Simulation summary

| Crystal | Symmetry | Method | Remark | Energy of mixing from Pb4MgS5 and Pb4MgSe5 in the I4 structure [meV/atom] |
|---|---|---|---|---|
| Pb4MgSeS4 | I4/m | HSE06 | doubtful: it includes the strain energy of another functional's geometry | 5.608 |